Simulation summary

[r2SCAN, intrinsic part, bands filled at 300 K] AuSi (Cmcm, orthorhombic): r2SCAN SHC = -6 ħ/e S/cm, r²SCAN intrinsic SHC for a spin current polarized along its flow direction = 9 ħ/e S/cm